First-principles data

When SrAg4Ge2 (Cmmm) is calculated with DFT-PBEsol, the volume per atom is 19.7 Å³/atom.
We ran MACE-MPA-0 (machine-learned potential) on Ti2Ni5Pd (I4/mmm) and found that its volume per atom is 12.4 Å³/atom.
We ran hybrid DFT (HSE06) on In4Ga2P5As (Cm) and found that its theoretical widest band gap in the vicinity of the Fermi level is 1.402 eV and its theoretical E_LUMO − E_HOMO is 1.402 eV.
We ran r2SCAN+rVV10 on RhAs (Pnma) and found that its DOS near E_F (about ±0.2 eV) is 0.440 states/eV per atom.